Within PW91, Cu at the Ir position (Cu_Ir) in PdCoIr₂Si₈ in Cmmm, orthorhombic (1 out of 4) is found to have a N(E) within ~0.4 eV of EF of 0.224 states/eV per atom.

Within MACE-MPA-0 (machine-learned potential), Ga₆PN₅ in Cm, monoclinic is found to have an average volume per atom of 13.7 Å3/atom.

Within PBE, a neutral missing Zr atom (v_Zr) in ZrNi₅ in F-43m, cubic (supercell size: 24 atoms) (remark: doubtful) is found to have a N(E) within ~0.4 eV of EF of 1.497 states/eV per atom.

Within PBEsol, epsilon-iron monosilicide in P2₁3, cubic is found to have an average volume per atom of 10.7 Å3/atom.